Calculations on RbZnGaAs<sub>2</sub> [I-4m2, No. 119] with a learned potential, which relaxed it where DFT didn't yield a volume, as a learned potential alone relaxes it of 24.25 Å³ per atom, a formation energy, as a learned potential alone relaxes it of -0.489 eV per atom and an energy above rivals, as a learned potential alone relaxes it of 18 meV per atom.
With HSE06, we obtain for Li<sub>2</sub>MnTeSe [I2<sub>1</sub>2<sub>1</sub>2<sub>1</sub>, No. 24] a calculated band gap of 2.72 eV.
With r2SCAN, we obtain for SrCaV<sub>2</sub>O<sub>6</sub> [Fm-3m, No. 225] a formation energy of -3.01 eV/atom.
Calculations on Lu<sub>2</sub>TaO<sub>5</sub>(OH) [Pc, No. 7] with HSE06 yield a magnetic moment of 0.00 μB/atom.
Calculations on CuFe2O4 [P1] with r2SCAN yield a density of 5.42 g/cm³, an energy above competing phases of 77 meV/atom, a cohesive energy of 4.86 eV/atom and a states at Fermi level of 0.09 per eV per atom. In experiments on CuFe2O4 (spinel, I41/amd), the density is 5.35 g/cm³ (slow-cooled).
With r2SCAN, we obtain for Pd<sub>2</sub>Tl<sub>2</sub>Pb<sub>13</sub> [I4/m, No. 87] a volume of 29.1 Å³/atom.
Calculations on bismuth(III) oxide (Bi<sub>2</sub>O<sub>3</sub>) [Fd-3m, No. 227] with PBE yield a density of 8.13 g/cm³, an energy above competing phases of 54 meV/atom and a cohesive energy of 4.02 eV/atom. In the lab, Bi2O3 (P21/c) shows a cohesive energy of 1735.6 kJ/mol (298 K, standard enthalpy of atomisation). In the lab, Bi2O3 (α, P21/c) shows a density of 9.2 g/cm³ (directly measured density).
Calculations on Y<sub>2</sub>Mo<sub>3</sub>Si<sub>4</sub> [P2<sub>1</sub>/c, No. 14] with PBE yield a volume of 16.9 Å³/atom.
With r2SCAN, we obtain for YbIrIn<sub>5</sub> [P4/mmm, No. 123] a density of 9.75 g/cm³, an energy above competing phases of -31 meV/atom, a cohesive energy of 3.48 eV/atom and a states at Fermi level of 0.37 per eV per atom.
With r²SCAN+U, we obtain for CoU<sub>2</sub>O<sub>6</sub> [Immm, No. 71] a density of 9.56 g/cm³ and an energy above competing phases of 82 meV/atom.
With HSE06, we obtain for LiCuThSe<sub>3</sub> [Cmcm, No. 63] a calculated least direct gap of 2.88 eV and a density of 5.67 g/cm³.
Calculations on RbCu<sub>2</sub>C<sub>3</sub>N<sub>3</sub> [Cm, No. 8] with the learned potential PET-MAD, at its own relaxed structure and not DFT's yield a volume in a learned potential, at its own relaxed structure of 19.70 Å³ per atom, a formation energy in a learned potential, at its own relaxed structures of 0.073 eV per atom and an energy above rivals in a learned potential, at its own relaxed structures of 238 meV per atom.